First-principles data

- Hf₄VS₆Se₄ in P3m1, No. 156, same cell size and shape as Hf₄ZrS₆Se₄: HSE06+D3(BJ) (remark: doubtful: the run may have ended in a false, metastable or unconverged electronic or spin state) computed electronic band gap 0.0 eV
- Ga₄AlP₂N₂Sb in Imm2, No. 44: PET-MAD-S 1.6 (machine-learned potential) compression modulus 98 GPa